crystal & space group & theory & remark & net magnetic moment μ [μB per atom] \\
\hline
HfAg & P4/nmm, No. 129 & r2SCAN meta-GGA & - & 0.00 \\
NaInSe$_{2}$ & P6$_{3}$/mmc, No. 194 & r2SCAN meta-GGA & - & 0.00 \\
K$_{4}$AuInSn$_{3}$ & Cc, No. 9 & DFT (PBE) & - & 0.00 \\
DyAu8In & P4/m & DFT (PBE) & 4f moments left out & 0.00 \\